First-principles data

r2SCAN gives interstitial C at the coincidence interface of tetragonal WSi2(110) with Si-terminated 3C-SiC(111) (one solute atom per 0.71 nm², matched at 4:9 surface cells, rotated by 0.2°, SiC strained by -1.7% and -2.5%) (remark: not checked against measurements; an idealized interface, with no sites tried inside the SiC; includes a transfer of charge that parted faces wouldn't have) a free-surface segregation energy from an interstitial site in bulk WSi2 (negative if bound) (solute on the SiC fracture surface) of -4.55 eV.
r2SCAN gives N incorporated interstitially at the interface of a commensurate heterostructure of tetragonal WSi2(110) and Ta-terminated WC-type TaN(0001) (areal solute density 1/0.71 nm⁻², commensurate 4:9 surface cells, θ = 0.2°, ε(TaN) = 3.1%, 2.3%) (remark: not checked against measurements; an idealized interface, with no sites tried inside the TaN; the host has moments that may be an artifact; the conductor would break within itself first) a free-surface segregation energy from an interstitial site in bulk WSi2 (negative if bound) (solute on the WSi2 fracture surface) of -4.74 eV.